amorphous HfO2 with 6.7×10¹⁴ OH/cm², MoCl5 adsorbed on a full inhibitor layer of bis(dimethylamino)dimethylsilane (bound by SiMe2(NMe2)2 + H* → SiC4H12N* + C2H7N; 1.7 per nm²), less one molecule per cell,, 1.19 nm² cell, gas at 10 Pa / transition-state theory on rev-vdW-DF2//r2SCAN+rVV10 (remark: not checked against measurements; its electronic state is in doubt; one patch of a glass that a learned potential made; with estimated vibrations) / log10 of the equilibrium fractional coverage by the intact molecule, ignoring reactions (400 °C): -9.9
bare copper(110), HfCl4 adsorbed on a full inhibitor layer of butanethiol (bound by BuSH → C4H9S* + ½ H2; 5.6 per nm²), less one molecule per cell,, 1.08 nm² cell, gas at 10 Pa / transition-state theory on optB88-vdW//r2SCAN+rVV10 (remark: not checked against measurements; with estimated vibrations) / log10 of the equilibrium fractional coverage by the intact molecule, ignoring reactions (250 °C): -7.4
bare ruthenium(0001), tricarbonyl(trimethylenemethane)ruthenium adsorbed on a full inhibitor layer of 1-hexene (bound by BuCHCH2 → C6H11* + ½ H2; 4.4 per nm²), less one molecule per cell,, 1.57 nm² cell, gas at 10 Pa / transition-state theory on optB88-vdW//r2SCAN+rVV10 (remark: not checked against measurements; it binds more strongly between the inhibitors; rates may be too high at low temperature; with estimated vibrations) / log10 of the equilibrium fractional coverage by the intact molecule, ignoring reactions (250 °C): -3.7
bare TiN(100), dicarbonyl(methylcyclopentadienyl)(nitrosyl)molybdenum adsorbed on a full inhibitor layer of aniline (bound by aniline → C6H6N* + ½ H2; 4.5 per nm²), 1.78 nm² cell, gas at 10 Pa / transition-state theory on optB88-vdW//r2SCAN+rVV10 (remark: not checked against measurements; its electronic state is in doubt; with estimated vibrations) / log10 of the equilibrium fractional coverage by the intact molecule, ignoring reactions (250 °C): -8.8